formula  symmetry  functional  result
tetragonal tantalum oxide trifluoride  P4₂/mnm  r2SCAN+rVV10  me* in the ab plane 6.0 m_e; electron effective mass along [001] 0.37 m_e
hexagonal Mg₁₄NbBi  P6̄m2  r2SCAN  enthalpy of formation 0.04 eV/atom
orthorhombic Mg₂Pd₅Zn  Pbam  r2SCAN  V/N 14.9 Å^3/atom
V6Cr5Ge  Immm  r2SCAN  electric field gradient (EFG) Vzz at germanium nuclei 1.63 ×10²¹ V/m²; electric field gradient asymmetry η at the germanium nucleus 0.52; Ge NQCC (absolute value) 7.74 MHz; highest pure quadrupole resonance frequency of germanium 1.26 MHz